## chalcopyrite CuBS2
PBEsol results
lowest optical phonon frequency at Γ (imaginary shown as negative): 103.1 cm⁻¹
lattice thermal conductivity at 300 K, averaged over x, y and z: 12.98 W m⁻¹ K⁻¹
κ_L perpendicular to c at 300 K: 12.49 W m⁻¹ K⁻¹
lattice contribution to the c-axis thermal conductivity at 300 K: 13.94 W m⁻¹ K⁻¹
mean phonon thermal conductivity κ_ph at 300 K, excluding phonon-isotope scattering: 13.17 W m⁻¹ K⁻¹

## orthorhombic VIr, +1.2% uniaxial strain parallel to [010]
SG4 results
lowest optical phonon frequency at Γ (imaginary shown as negative): 122.1 cm⁻¹

## Mg2Cd3ZnS6 (C222, orthorhombic)
PBEsol results
lowest optical phonon frequency at Γ (imaginary shown as negative): 57.25 cm⁻¹
relative permittivity ε_r (electronic contribution, averaged over directions): 5.428
lattice thermal conductivity at 300 K, averaged over x, y and z: 8.830 W m⁻¹ K⁻¹
mean phonon thermal conductivity κ_ph at 300 K, excluding phonon-isotope scattering: 9.095 W m⁻¹ K⁻¹
polarization-averaged long-wavelength refractive index: 2.330

## NiCuTe (F-43m, cubic), under biaxial strain of -3% in the (001) plane, other dimensions fixed
PBEsol results
lowest optical phonon frequency at Γ (imaginary shown as negative): 140.8 cm⁻¹